Computed values

According to r2SCAN, Mg12GaP3N4 (P4/mmm) has a lowest of the three principal plasma energies of 1.42 eV, a second-largest principal plasma energy ħω_p as a fraction of the largest of 1, a fraction of incident solar radiation absorbed by a flat surface of 71 %, a luminous transmittance in daylight (200 nm film) of 4 %, a −ε′/ε″ (555 nm) of 0.00 and a reflectance at 555 nm of 27 %.
According to r2SCAN, Ruddlesden–Popper Sr4V3O10 has a lowest of the three principal plasma energies of 0.28 eV, a second-largest principal plasma energy ħω_p as a fraction of the largest of 1, a fraction of incident solar radiation absorbed by a flat surface of 68 %, a luminous transmittance in daylight (10 nm film) of 93 %, a −ε′/ε″ (633 nm) of 0.00 and a reflectance at 633 nm of 11 %.
At the r2SCAN level, Ba2LaZnTe2 (P-3m1, #164) (wavelength: 633, thickness: 10) shows a lowest of the three principal plasma energies of 1.53 eV, a second-largest principal plasma energy ħω_p as a fraction of the largest of 0.86, a reflectance at 633 nm of 16 %, a −ε′/ε″ (633 nm) of 0.00, a L* value of 42 and a CIE a* of 11.
According to r2SCAN, Cs4Cu10Au5 (P4/n, #85) (wavelength: 633, thickness: 10) has a lowest of the three principal plasma energies of 0.06 eV, a second-largest principal plasma energy ħω_p as a fraction of the largest of 1, a reflectance at 633 nm of 45 %, a −ε′/ε″ (633 nm) of 0.51, a L* value of 65 and a CIE a* of 8.
According to PBEsol, K2HfTe2Cl (P-3m1, #164) (wavelength: 555, thickness: 200) has a lowest of the three principal plasma energies of 0.16 eV, a second-largest principal plasma energy ħω_p as a fraction of the largest of 1, a width of the transparency window above the lowest plasmon of 0.00 eV, a reflectance at 555 nm of 16 %, a −ε′/ε″ (555 nm) of 0.00 and a L* value of 49.
According to r2SCAN, KTi2F6 (Fm-3m) has a lowest of the three principal plasma energies of 2.16 eV, a second-largest principal plasma energy ħω_p as a fraction of the largest of 1, a fraction of incident solar radiation absorbed by a flat surface of 60 %, a luminous transmittance in daylight (10 nm film) of 99 %, a −ε′/ε″ (633 nm) of 0.00 and a reflectance at 633 nm of 1 %.
At the r2SCAN level, Ba13O12 (I4/m, #87) shows a lowest of the three principal plasma energies of 1.58 eV, a second-largest principal plasma energy ħω_p as a fraction of the largest of 0.58, a fraction of incident solar radiation absorbed by a flat surface of 82 %, a −ε′/ε″ (1550 nm) of 2.85, a reflectance at 1550 nm of 47 % and an absolute reflectance anisotropy between polarizations at 1550 nm of 63 points.
At the r2SCAN level, Zn2Al7Zr21N33 (Cm, #8) (wavelength: 555, thickness: 200) shows a lowest of the three principal plasma energies of 0.09 eV, a second-largest principal plasma energy ħω_p as a fraction of the largest of 0.99, a reflectance at 555 nm of 13 %, a −ε′/ε″ (555 nm) of 0.00, a L* value of 45 and a CIE a* of 13.